Calculated properties

| Compound | Symmetry | Method | Result |
|---|---|---|---|
| TcWNa2O6 | #11 | DFT (r2SCAN) | net magnetization 0.00 T |
| RuTiMn2O6 | #146 | r2SCAN+U | net magnetization 0.86 T; E(lowest non-FM order) − E(FM) 24 meV per magnetic atom |